Q: What does LDA (VWN) give for tetragonal PTO [P4mm, No. 99] ([001] axis strained uniaxially by -2.25%)?
A: The computed minimum direct band gap is 2.841 eV.

Q: What does DFT (LDA) give for HfO$_2$PbS [P4/mmm, No. 123] (at 3 gigapascals)?
A: The computed minimum direct band gap is 1.365 eV.

Task: estimate the PBE0@PBE result for As$_2$Ga$_3$P [P6$_3$mc, No. 186].
Answer: computed minimum direct band gap 2.229 eV

Q: What does SCAN give for Cl$_3$CuLi$_2$ [P$\bar{3}$m1, No. 164] (fixed Li$_2$CuBr$_3$ cell)?
A: The computed minimum direct band gap is 2.216 eV.